(1 0 0)-oriented tetragonal SrLa2Sn2 surface (P4/mbm), slab thickness = 4.5 Å
functional: r2SCAN+SOC
density of states within about 0.2 eV of the Fermi level: 1.010 states/eV per atom

(10-10)-oriented hexagonal BaCu2Al surface (P63/mmc), slab thickness = 11.1 Å
functional: HSEsol
remark: doubtful
density of states within about 0.2 eV of the Fermi level: 0.353 states/eV per atom

(0 0 1)-oriented triclinic Au3Ag2In2 surface (P-1), slab thickness = 13.2 Å
functional: MS-B86bl
remark: doubtful
density of states within about 0.2 eV of the Fermi level: 0.311 states/eV per atom

(11-20)-oriented rhombohedral Hf3C2 surface (R-3m), slab thickness = 8.2 Å
functional: GGA-PBEsol
density of states within about 0.2 eV of the Fermi level: 0.589 states/eV per atom

orthorhombic Y4ZnGa3 (Imm2)
functional: GGA-PBEsol
density of states within about 0.2 eV of the Fermi level: 0.968 states/eV per atom

(1 0 0)-oriented tetragonal BaAg2BSe4 surface (I-42m), slab thickness = 6.8 Å
functional: r²SCAN
density of states within about 0.2 eV of the Fermi level: 0.416 states/eV per atom

PtAg2 (P2/m), (100) surface, 13.8 Å film
functional: r²SCAN
density of states within about 0.2 eV of the Fermi level: 0.394 states/eV per atom

(0001)-oriented D019 Co3Pt surface, slab thickness = 6.1 Å
functional: r2SCAN+rVV10
remark: doubtful
density of states within about 0.2 eV of the Fermi level: 0.503 states/eV per atom
spin polarisation near the Fermi level: -65.88 %

ScZnIn2, (001) film, ~7 Å thick ({0001} of the parent hexagonal lattice)
functional: optB88-vdW
remark: doubtful
density of states within about 0.2 eV of the Fermi level: 0.700 states/eV per atom

(10-10)-oriented rhombohedral Sc3Rh4Zn surface (R-3m), slab thickness = 6.4 Å
functional: AM05
density of states within about 0.2 eV of the Fermi level: 0.475 states/eV per atom

(1 0 0)-oriented monoclinic TiTa5 surface (P21/m), slab thickness = 10.7 Å
functional: HSE06
density of states within about 0.2 eV of the Fermi level: 1.079 states/eV per atom

(1 1 0)-oriented tetragonal Sc2FeIn surface (P4/mmm), slab thickness = 4.5 Å
functional: r²SCAN
density of states within about 0.2 eV of the Fermi level: 0.869 states/eV per atom